H1 Nb1 Ti2 (space group I-4m2) by r2SCAN -> net magnetic moment 0.00 μB/atom